{"formula": "zinc-blende ZnS", "sg": "F-43m", "case": "erbium at the zinc position", "xc": "DD-RSH-CAM", "shortest Er–S bond length, q = +1 [angstrom]": 2.54, "off-center displacement of Er (charge state +1) [angstrom]": 0.10, "shortest Er–S bond length, q = -1 [angstrom]": 2.54, "off-center displacement of Er (charge state -1) [angstrom]": 0.24}